Calculations on tetragonal Al1 Ga1 Te4 Zn1 [I-4] with AFQMC on cohesion (against r²SCAN+rVV10) yield a correction by AFQMC to the cohesive energy of -0.13 eV per atom.

With DFT (r2SCAN), we obtain for rhombohedral Bi1 Mg1 O3 [R3] an energy of formation of -1.78 eV per atom.

Calculations on monoclinic Fe7 Hf2 [C2/m] with DFT (r2SCAN) yield a shear modulus of 73 GPa and a Young's modulus of 188 GPa.

With DFT (r2SCAN), we obtain for trigonal Cd2 P2 Sr1 [P-3m1] a volume of 24.0 Å³ per atom.

Calculations on YIrAl [Pnma] with DFT (r2SCAN) yield an energy of formation of -1.01 eV per atom.

Calculations on the tetragonal Al3 Cu1 P2 Se2(001) surface [P-4m2] with DFT (r2SCAN) (remark: may be polar) yield a surface energy of 1.22 J/m².

With r²SCAN+rVV10, we obtain for tetragonal Co2 K6 O5 [P4_2/mnm] a net moment of 0.00 μB per atom.

Calculations on tetragonal Ho1 Si1 Ti1 [P4/nmm] with DFT (r2SCAN) yield a volume of 20.3 Å³ per atom.

Calculations on trigonal copper(I) phosphate (Cu3PO4) [P-3m1] with DFT (r2SCAN) yield a net moment of 0.00 μB per atom.

Calculations on rhombohedral Fe3 Mg2 Mn1 [R-3m] (double counting: fixed, bands: pbesol, kelvin: 600) with PBEsol+DMFT at 600 K with a fixed double counting yield a magnetic ions' share of the states at the poorer edge of the gap by DMFT, taken as 0 if there is no gap or a wide band sets it of 0.00 % and a mean lasting moment of the Mn atoms by DMFT of 2.96 μB.

Calculations on orthorhombic perovskite CaCrO3 with hybrid DFT (HSE06) yield a calculated least direct gap of 2.34 eV, a density of 4.48 g/cm³ and an energy above competing phases of 64 meV/atom.

Calculations on the (10-10) surface of rhombohedral digallium triselenide (Ga2Se3) [R-3c] with DFT (r2SCAN) yield a surface energy of 0.09 J/m².

With DFT (r2SCAN), we obtain for tetragonal As1 Be1 Li1 [P4/nmm] an energy of formation of -0.58 eV per atom.

With r²SCAN+rVV10, we obtain for Rb2SiI6 [Fm-3m] a density of 4.54 g/cm³, an energy above competing phases of 79 meV/atom and a cohesive energy of 2.59 eV/atom.

With PBEsol+DMFT at 600 K with a fixed double counting, we obtain for cubic Cd1 Co1 Gd4 [F-43m] (double counting: fixed, bands: pbesol, kelvin: 600) a magnetic ions' share of the states at the poorer edge of the gap by DMFT, taken as 0 if there is no gap or a wide band sets it of 0.00 %.

With r²SCAN+U, we obtain for monoclinic cobalt(II) arsenate (Co3(AsO4)2) [P2_1/c] a shear modulus of 57 GPa and a Young's modulus of 149 GPa.